Within PBEsol, L10 FeNi(110) (5.2-Å-thick slab) is found to have a net moment of 1.78 μB per atom.

WC-type WN(11-20) (8.6-Å-thick slab) was studied in PET-OMat-S (machine-learned potential), where its surface energy equals 1.75 J/m².

Within LDA, substitutional gallium on the silicon site (site 3 of 5) in SnSi5C4Ge2 (No. 156) (with 20% gallium) is found to have a density of states within about 0.4 eV of the Fermi level of 0.114 states/eV per atom.

The (110) surface of antifluorite Na2S (Fm-3m) (7.0 Å film) was studied in PBE, where its electron affinity equals 2.48 eV.

CrLi2O3(001) (No. 15) (9.3-Å-thick slab) was studied in PBE, where its electron affinity equals 3.42 eV.

Within PW91, the (110) surface of rock-salt TlBr (Fm-3m) (9.3 Å film) is found to have an electron affinity of 2.69 eV.

Substitutional phosphorus on the tellurium site in a sheet of PtTe2 (with 4.17% phosphorus) was studied in r2SCAN, where its electron affinity equals 4.50 eV.

HgPbS2(11-20) (No. 160) (8.2-Å-thick slab) was studied in PBEsol, where its surface energy equals 0.23 J/m².